r2SCAN run on Cu2ScLa(110) surface (P4/mmm, #123) finished: specific surface energy = 1.03 J/m²
PBE run on Ba4Bi3 (I-43d), (100) surface, another cut finished: specific surface energy = 0.47 J/m²
PBE run on FeZr2(110) surface (I4/mcm, #140), nonmagnetic calculation finished: specific surface energy = 1.77 J/m²
r2SCAN run on MgAl2O4 spinel (Fd-3m), (311) surface (remark: may be polar) finished: specific surface energy = 2.04 J/m²; vs measured: MgAl2O4 (spinel, Fd-3m): mean surface energy = 1.8 J/m² (surface enthalpy, average over faces, derived indirectly, oxide melt solution calorimetry)